Simulation summary

compound	case	theory	intrinsic atomic orbital charge on Cu [e]	intrinsic atomic orbital charge on the L-methioninate ligand [e]	mean intrinsic atomic orbital charge per water ligand [e]	intrinsic atomic orbital charge on the most positive H [e]
[Cu(C5H10NO2S)(H2O)2] in aqueous solution	distorted tetrahedral, singlet, ligand bound by 1 amine N and 1 thioether S; ligand, in any protonation state: L-methioninate	ωB97M-V/SMD//B3LYP-D4 with no outer waters	0.69	-0.71	0.01	0.429